Simulation summary

r2SCAN-D4/SMD//B3LYP-D4 gives the solution-phase reaction NH3 + SiF(OH)2(OSiH3) → SiF(OH)2(NH2) + SiH3(OH) (solvent: water) (1 M undissociated species in pure water, implicit solvent only) (remark: checked against only a few measurements) a free-energy change ΔG from reactants to products at 25 °C of 46.0 kJ mol⁻¹.